When monoclinic AgInSn (Cm, no. 8) is calculated with OFR2, the near-Fermi-level density of states (DOS, window half-width ≈ 0.2 eV) is 0.392 states/eV per atom and the avg. Fermi velocity v_F is 10.99 10⁵ m/s.

We ran PBE0 on monoclinic BaCa4P4Sr (C2/m, no. 12) and found that its polycrystalline shear modulus in the Voigt-Reuss-Hill approximation is 24.76 GPa, its Hill Young's modulus E_H is 62.30 GPa, its highest zone-center phonon frequency of the computed cell is 271.1 cm-1, its excess enthalpy over a mechanical mixture of P-3m1 BaCa2P2 and P-3m1 SrCa2P2 is 5.626 meV atom⁻¹, its ν_VRH is 0.258 and its aggregate compressional wave velocity V_P is 5.169 km/s.